First-principles data

HgPbSTe (R3m) | HSE06 | calculated band gap: 0.68 eV
In5GaP3Sb3 (P3m1), +2.4% uniaxial strain along [0001], other dimensions held | HSE06 | calculated band gap: 0.00 eV
HfSe2I2 (P-1) | revM06 | calculated band gap: 3.65 eV
In2Ti2O7 (C2/m) | DD-r²SCANH | calculated band gap: 5.71 eV
V7Mo2 (C2/m), at 4 GPa | MS0 | calculated band gap: 0.00 eV
HfAl2F8 (C2/m), -2% biaxial strain in the (010) plane | HSE06 | calculated band gap: 3.96 eV
Ag8Al3Ga3 (Pm), Pm order with 29% unlike pairs | HSE06 | calculated band gap: 0.00 eV
In2Ga2SSe5 (Cm) | vdW-DF-C09 | calculated band gap: 0.35 eV
P2-NaCoO2 | LDA+U | calculated band gap: 2.29 eV
C2H8FN4O4P (Cc), -1% uniaxial strain along [001] | DD-RSH-CAM | calculated band gap: 9.63 eV
W10O29 (P2/m), +3.6% shear strain between [001] and [010] | HSE06 (remark: doubtful: the cell isn't fully relaxed) | calculated band gap: 0.00 eV
Be2ZnS2Se (Cmc2_1) | MS0 | calculated band gap: 3.68 eV
WSeTe (P-3m1), C2/m order with 10% unlike pairs | LDA | calculated band gap: 0.59 eV
Fe5GaAl2 (P42/mmc) | PBEsol | calculated band gap: 0.00 eV
InGeP (P3m1), +1.5% biaxial strain in the (0001) plane, other dimensions held | PBEsol+D3(BJ) (remark: doubtful: the gap is so narrow that the bands may be crossed or inverted) | calculated band gap: 0.03 eV
TaGe (Fm-3m) | HSE06 | calculated band gap: 0.00 eV